Calculated properties

According to HSE06 hybrid DFT, As_Ga near the Al2O3/In0.5Ga0.5As(110) interface (distance 5.0 Å into In0.5Ga0.5As from interface 2, (110) lower face of In0.5Ga0.5As meeting Al2O3, site coordinated by 4 As) (remark: one site in one model; this method missed its lab check) has a transition level above valence band of In0.5Ga0.5As (+2/+1) of 0.11 eV, a transition level below conduction band of In0.5Ga0.5As (+2/+1) of 0.41 eV, a transition level above valence band of amorphous Al2O3 (+2/+1) of 3.43 eV, a transition level below conduction band of amorphous Al2O3 (+2/+1) of 2.01 eV, a transition level above valence band of In0.5Ga0.5As (+1/0) of 0.41 eV and a transition level below conduction band of In0.5Ga0.5As (+1/0) of 0.11 eV.